Calculated properties

Compound & Space group & Theory & Absorption cross section per particle volume (C_abs/V) for a small sphere immersed in water, 400 to 700 nm [μm²/μm³] & Absorption cross section per particle volume (C_abs/V) for a small sphere immersed in water, 700 to 1350 nm [μm²/μm³] \\
\hline
CaGaIn5 & P4/mmm & DFT (r2SCAN) & 10 & 2.4 \\
BLiPt3 & P-62m & DFT (r2SCAN) & 17 & 4.4 \\
MgPd14Al & P4/mmm & DFT (r2SCAN) & 17 & 3.5 \\
Mg12RhZn6 & R-3 & DFT (r2SCAN) & 9.2 & 2.4 \\
Ca2CdPt2 & Immm & DFT (r2SCAN) & 21 & 10 \\
La2RuIrGe4 & Amm2 & DFT (r2SCAN) & 19 & 7.2 \\
Tl5Ca3Cl12 & P-62m & r2SCAN+rVV10 & 2.1 & 2.0 \\
Dy & R-3m & DFT (r2SCAN) & 17 & 5.1 \\
CaCuSn & Pnma & DFT (r2SCAN) & 16 & 9.0 \\
Mg2IrIn3 & P63/mmc & DFT (r2SCAN) & 13 & 5.6 \\
cubic double perovskite Ba2CaO6Re & - & DFT (r2SCAN) & 0.27 & 0.76 \\
Bi3Sr & Pm-3m & r2SCAN+rVV10 & 14 & 2.8 \\
IrZnZr4 & I422 & DFT (r2SCAN) & 16 & 4.3 \\
La5P4Te & Immm & r2SCAN+rVV10 & 9.5 & 3.1 \\
GaIrLa2Rh & P4/nmm & DFT (r2SCAN) & 14 & 4.1 \\
CuErIn & P-62m & DFT (r2SCAN) & 17 & 4.8 \\